{"formula": "rhombohedral Pt2STe", "sg": "R3m, no. 160", "case": "2D form, 3L", "xc": "LDA", "remark": "doubtful", "workfunction [eV]": 4.77}
{"formula": "alpha-tin(II) oxide", "sg": "P4/nmm, no. 129", "case": "2D form, thickness 1 layer", "xc": "r2SCAN+rVV10", "remark": "doubtful: it includes the strain energy of another functional's geometry", "E_f [eV/atom]": -1.37}
{"formula": "monoclinic W4Se7Te", "sg": "Pm, no. 6", "case": "neutral selenium monovacancy (V_Se) (site 7 of 7), 24-atom supercell, elemental reference states", "xc": "rSCAN", "remark": "doubtful: it includes the strain energy of another functional's geometry", "E_form [eV]": 3.14}
{"formula": "4H-zinc monosulfide", "sg": "P6_3mc, no. 186", "xc": "PBEsol", "lattice parameter a [Å]": 3.787, "lattice parameter c [Å]": 12.40, "observed": "a = 3.82, c = 12.48 Å (4H)"}
{"formula": "monoclinic HfTiSi3Ge", "sg": "Cm, no. 8", "case": "neutral germanium monovacancy (V_Ge) (next to 4 Hf, 2 Si and 2 Ti), 24-atom supercell, elemental reference states", "xc": "BLYP", "remark": "doubtful: it includes the strain energy of another functional's geometry", "E_form [eV]": -0.28}
{"formula": "Cd2ZrTiO6", "sg": "R3", "xc": "PBEsol", "relative permittivity ε_r (electronic contribution, averaged over directions)": 5.689, "n_avg (long-wavelength limit, mean over directions)": 2.385, "refractive index difference n_e − n_o": -0.078}
{"formula": "trigonal PbSi5C6", "sg": "P31m, no. 157", "xc": "PBEsol", "remark": "doubtful: it includes the strain energy of another functional's geometry", "E_f [eV/atom]": 0.09}
{"formula": "trigonal ScInAl2N4", "sg": "P3m1, no. 156", "case": "neutral scandium-on-aluminum antisite (Sc_Al) (site 2 of 2), 32-atom supercell", "xc": "PBEsol", "mean outward relaxation of the nearest neighbours around the defect [Å]": 0.114, "largest displacement of a host atom [Å]": 0.129}
{"formula": "trigonal Cu2Sb2Se5", "sg": "P-3m1, no. 164", "xc": "PBE+D3(BJ)", "lattice parameter a [Å]": 3.827, "lattice parameter c [Å]": 15.12, "density ρ [g/cm³]": 6.624, "mean NN distance [Å]": 2.664, "average layer-to-layer distance [Å]": 15.12}
{"formula": "rhombohedral dibismuth triselenide", "sg": "R-3m, no. 166", "xc": "HSE06", "calculated energy band gap [eV]": 0.58, "observed": "band gap 0.27 eV (tetradymite, 298 K)"}
{"formula": "tetragonal Sc3InN4", "sg": "P4/mmm, no. 123", "case": "(110) surface plane, film thickness 9.1 Å", "xc": "HSE06+D3(BJ)-ATM", "ionisation energy [eV]": 4.41}
{"formula": "orthorhombic SnGeF4", "sg": "C222_1, no. 20", "xc": "SevenNet-0 (machine-learned potential)", "max. Γ phonon freq. (computed cell) [1/cm]": 472.0, "alloy formation enthalpy from the P41212 parent compounds SnF2 and GeF2 [meV per atom]": -3.796}